Simulation summary

CaAg4In2 (R-3m) / DFT (r2SCAN) (remark: elastically unstable) / density: 7.60 g/cm3